Calculated properties

DD-RSH-CAM run on HfO2 in Pca21, interstitial Au (remark: this charge state isn't settled) finished: r_min(Au–O), charge state q = -3 = 2.47 Å
r2SCAN meta-GGA run on monoclinic gallium oxide, substitutional Au impurity at the Ga site, Wyckoff position 4i, 6-fold coordinated by O, average bond length 2.00 Å (remark: this charge state isn't settled) finished: r_min(Au–O), charge state q = 0 = 2.00 Å, off-center displacement of Au (charge state 0) = 0.06 Å
r2SCAN meta-GGA run on indium gallium zinc oxide (ZnInGaO₄) in R3m, interstitial Au (remark: the guest may have taken a host atom's site) finished: r_min(Au–O), charge state q = +3 = 1.98 Å
HSE06 hybrid DFT run on rutile titanium dioxide in P4₂/mnm, substitutional Au impurity at the Ti site finished: r_min(Au–O), charge state q = -3 = 2.16 Å, off-center displacement of Au (charge state -3) = 0.01 Å
DD-RSH-CAM run on rhombohedral lanthanum aluminate in R3̄c, substitutional Au impurity at the Al site (remark: this charge state isn't settled) finished: r_min(Au–O), charge state q = -1 = 2.09 Å, off-center displacement of Au (charge state -1) = 0.04 Å, r_min(Au–O), charge state q = -2 = 1.97 Å, off-center displacement of Au (charge state -2) = 0.84 Å
HSE06 hybrid DFT run on HZO (HfZrO₄) in P2₁, substitutional Au impurity at the Zr site, ordered alloy finished: r_min(Au–O), charge state q = +1 = 1.97 Å, off-center displacement of Au (charge state +1) = 0.35 Å, r_min(Au–O), charge state q = 0 = 1.99 Å, off-center displacement of Au (charge state 0) = 0.31 Å, r_min(Au–O), charge state q = -1 = 1.98 Å, off-center displacement of Au (charge state -1) = 0.27 Å
DD-RSH-CAM run on cubic yttrium oxide, interstitial Au finished: r_min(Au–O), charge state q = +5 = 1.99 Å, r_min(Au–O), charge state q = +4 = 2.01 Å, r_min(Au–O), charge state q = +3 = 2.01 Å, r_min(Au–O), charge state q = +1 = 2.00 Å